transition-state theory on ωB97M-V//r²SCAN+rVV10 run on amorphous HfO2 with 6.7 OH/nm², reaction O-H* + HfCl4 → O-HfCl3* + HCl at a full inhibitor layer of aniline (bound by aniline + OH* → C6H6N* + H2O; 4.2 per nm²), less one molecule per cell,, 1.19 nm² cell, gas at 10 Pa (remark: not checked against measurements; from a constrained structure, not a true saddle; one patch of a glass that a learned potential made; the top may be a constrained point on the way into the layer; with estimated vibrations) finished: log₁₀ of the net reaction rate per surface site (s⁻¹) at 250 °C, side reactions ignored = 4.0, log₁₀ of the net reaction rate per surface site (s⁻¹) at 350 °C, side reactions ignored = 3.7
transition-state theory on optB88-vdW//r²SCAN+rVV10 run on α-cristobalite SiO2(101) (Si-H coverage 4.9 nm⁻²), (1-ethyl-1,4-cyclohexadiene)(ethylbenzene)ruthenium adsorbed, 1.63 nm² cell (remark: not checked against measurements) finished: Arrhenius activation energy E_a,des for desorption of the intact molecule, T = 250 °C = 0.80 eV, log10 of the molecular desorption rate constant in s⁻¹ at 150 °C = 8.2, log10 of the molecular desorption rate constant in s⁻¹ at 250 °C = 10.0, log10 of the molecular desorption rate constant in s⁻¹ at 350 °C = 11.3, log10 of the molecular desorption rate constant in s⁻¹ at 450 °C = 12.1
optB88-vdW//r²SCAN+rVV10 run on ZnO(0001) (wurtzite, hydroxylated, bridging OH 5.6/nm²), reaction O-H* + Hf(NEtMe)4 → O-Hf(NEtMe)3* + HNEtMe (Hf(NEtMe)4 = tetrakis(ethylmethylamido)hafnium), 1.08 nm² cell (remark: r2SCAN+rVV10 missed its lab check on barriers; crowded by its periodic images; includes a rearrangement of the surface; other bonds change too; the polar slab has an unscreened field) finished: activation barrier from the adsorbed state = 0.58 eV
HSE06-D3(BJ)//r²SCAN+rVV10 run on Mo native oxide, modeled as a-MoO3 with 4.1 OH/nm², reaction O-H* + MoCl5 → O-MoCl4* + HCl at a full inhibitor layer of pyridine (bound by pyridine → C5H4N* + H*; 2.0 per nm²), 1.46 nm² cell (remark: not checked against measurements; a structure isn't fully relaxed; one patch of a glass that a learned potential made) finished: ΔE_r for non-interacting reactants going to non-interacting products = -1.40 eV
transition-state theory on rev-vdW-DF2//r²SCAN+rVV10 run on clean W(110) surface, reaction C6H6N* + H2 → aniline + H* at a full inhibitor layer of aniline (bound by aniline → C6H6N* + ½ H2; 2.7 per nm²), 1.48 nm² cell, gas at 10 Pa (remark: r2SCAN+rVV10 missed its lab check on layers' densities and losses) finished: Arrhenius activation energy for reaction from the adsorbed state (250 °C) = 0.78 eV, lg(k/s⁻¹) for the reaction starting from the adsorbed state, 250 °C = 3.3, decadic logarithm of the reverse reaction rate constant, k in s⁻¹, at 250 °C = 5.1, Arrhenius desorption energy E_des of the gaseous product, T = 250 °C = 2.17 eV, base-10 logarithm of the product desorption rate constant in s⁻¹ at 250 °C = -1.5, log10 of the reaction probability per surface collision at 250 °C = -16.0
optB88-vdW//r²SCAN+rVV10 run on hydroxylated rutile SnO2(110) surface, terminal OH density 4.7 nm⁻² and bridging OH density 4.7 nm⁻², reaction O-H* + MoOCl4 → O-MoOCl3* + HCl, 1.29 nm² cell (remark: r2SCAN+rVV10 missed its lab check on barriers; a higher saddle may lie on the way; a lower path may exist; other bonds change too; sensitive to the slab's thickness; the products lie above the transition state; the saddle covers only an earlier part of the step; the saddle covers only part of the step; the saddle may be that of another motion) finished: largest on-path barrier, referenced to a local minimum along the path = 0.18 eV
rev-vdW-DF2//r²SCAN+rVV10 run on clean Cu(110) surface, MoCl5 adsorbed on a full inhibitor layer of butanethiol (bound by BuSH → C4H9S* + ½ H2; 5.6 per nm²), less one molecule per cell,, 1.08 nm² cell (remark: not checked against measurements; it binds more strongly between the inhibitors; the adsorbed precursor is ionized, so this holds only at about one per cell) finished: molecular adsorption energy, E(surface + molecule) − E(surface) − E(molecule) = -1.21 eV
transition-state theory on r²SCAN+rVV10 run on clean Mo(110) surface, reaction HfCp2Me2 → HfC6H8* + C5H5* + CH3* (in which further bonds part too; HfCp2Me2 = bis(cyclopentadienyl)dimethylhafnium), 1.12 nm² cell, gas at 10 Pa (remark: this method missed its lab check on sticking probabilities; a higher saddle may lie on the way; other bonds change too; the adsorbed molecule has a nearly broken bond; the saddle covers only part of the step; with estimated vibrations) finished: log₁₀ of the net reaction rate per surface site (s⁻¹) at 150 °C, side reactions ignored = 4.1, log₁₀ of the net reaction rate per surface site (s⁻¹) at 250 °C, side reactions ignored = 4.1, log₁₀ of the net reaction rate per surface site (s⁻¹) at 350 °C, side reactions ignored = 4.1, log₁₀ of the net reaction rate per surface site (s⁻¹) at 450 °C, side reactions ignored = 4.0
transition-state theory on rev-vdW-DF2//r²SCAN+rVV10 run on bare TiN(100) surface, TiBr4 adsorbed, 1.16 nm² cell (remark: not checked against measurements) finished: Arrhenius activation energy E_a,des for desorption of the intact molecule, T = 250 °C = 3.67 eV, log10 of the molecular desorption rate constant in s⁻¹ at 150 °C = -25.5, log10 of the molecular desorption rate constant in s⁻¹ at 250 °C = -17.1, log10 of the molecular desorption rate constant in s⁻¹ at 350 °C = -11.4, log10 of the molecular desorption rate constant in s⁻¹ at 450 °C = -7.4
transition-state theory on HSE06-D3(BJ)//r²SCAN+rVV10 run on amorphous Si3N4 with 4.3 NH2 and 4.3 NH per nm², carrying the product of N-H* + Ru(dmpd)2 → N-Ru(dmpd)* + Hdmpd, H2 adsorbed, 1.16 nm² cell, gas at 10 Pa (remark: not checked against measurements; one patch of a glass that a learned potential made; the precursor's own reaction is doubtful; the slab has a lower form) finished: common logarithm of the fraction of sites occupied by the intact molecule at equilibrium at 250 °C, disregarding reactions = -9.4
transition-state theory on r²SCAN+rVV10 run on amorphous Al2O3 with 7.2 OH per nm², bis(acetylacetonato)dioxomolybdenum adsorbed on a full inhibitor layer of bis(dimethylamino)dimethylsilane (bound by SiMe2(NMe2)2 + H* → SiC4H12N* + C2H7N; 1.8 per nm²), less one molecule per cell,, 1.11 nm² cell (remark: not checked against measurements; crowded by its periodic images; one patch of a glass that a learned potential made; the slab has a lower form; with estimated vibrations) finished: Arrhenius activation energy E_a,des for desorption of the intact molecule, T = 250 °C = 1.95 eV, log10 of the pre-exponential for desorption of the adsorbed molecule without reaction, in s⁻¹, at 250 °C = 21.5, log10 of the molecular desorption rate constant in s⁻¹ at 150 °C = -1.7, log10 of the molecular desorption rate constant in s⁻¹ at 250 °C = 2.8, log10 of the molecular desorption rate constant in s⁻¹ at 350 °C = 5.8
transition-state theory on r²SCAN+rVV10 run on bare Si-Co-Si-terminated CoSi2(111) surface, Mo(CO)6 adsorbed, 1.10 nm² cell (remark: not checked against measurements; a lower, reacted state exists; includes a rearrangement of the surface; the adsorbed molecule has a nearly broken bond) finished: Arrhenius activation energy E_a,des for desorption of the intact molecule, T = 250 °C = 0.95 eV, log10 of the pre-exponential for desorption of the adsorbed molecule without reaction, in s⁻¹, at 250 °C = 20.6, log10 of the molecular desorption rate constant in s⁻¹ at 150 °C = 9.2, log10 of the molecular desorption rate constant in s⁻¹ at 250 °C = 11.4, log10 of the molecular desorption rate constant in s⁻¹ at 350 °C = 12.9